Formula  Space group  Case  Theory  Remark  Result  lab value
Mg9Zn2GaSe12  Cm  -  r²SCAN  -  minimum directional electron effective mass 0.34 m₀; maximum directional electron effective mass 1.68 m₀; interband spacing to the next-higher band at the electron band edge 0.62 eV; closest approach in energy of the next band to the lowest conduction band in the vicinity of the CBM 0.56 eV; abs(Ec↑ − Ec↓) 0.00 eV; hole effective mass in the lightest direction 0.55 m₀  -
BiAlO3  R-3  -  HSE  -  calculated band-gap energy 4.08 eV  -
Ti3AlB4  P63/mmc  -  r²SCAN  -  bulk elastic modulus 191 GPa  -
ordered Mg0.625Zn0.375O  P4/mmm  -  r²SCAN  -  E_form -2.44 eV/atom  -
HgBe3I6  R-3  -  HSE  -  calculated band-gap energy 3.63 eV  -
Sr2Bi2O7  Imma  -  r2SCAN+rVV10  -  E_form -1.94 eV/atom  -
Mg23RuW8O48  P1  -  r2SCANh  -  net magnetization 0.00 μ_B/atom  -
Ni10Pd5In5N3  P4/mmm  -  r²SCAN  -  net magnetization 0.00 μ_B/atom  -
ordered InSe0.5S0.5(10-14)  P3m1  -  r2SCAN+rVV10  perhaps lowered by a distortion  surface energy γ 0.25 J/m^2  -
Fe2O3  Cmcm  -  r²SCAN  -  calculated band-gap energy 1.45 eV  Fe2O3 (α, corundum type, R-3c): band gap 2.1 eV
K2Hg(10-12)  P63/mmc  -  r2SCAN+rVV10  -  surface energy γ 0.10 J/m^2  -
HfTaNbC3  C2/c  -  r²SCAN  -  volume 11.6 A^3/atom  -
Ce3PtZrO9  Fmmm  -  HSE  -  calculated smallest direct gap 1.94 eV  -
RhVO4  Cmcm  -  HSE  -  calculated smallest direct gap 2.36 eV; bandgap calculated with spin–orbit coupling (SOC) 2.14 eV  -
Pb2ZnSi2O7  P42/mnm  -  r²SCAN  -  elastic shear modulus 28 GPa; Young's modulus E 77 GPa  -
SnP2S7  C2  (001) surface  r2SCAN+rVV10  -  semilocal ionization energy 6.47 eV; semilocal electron affinity χ = E_vac − EC 4.65 eV  -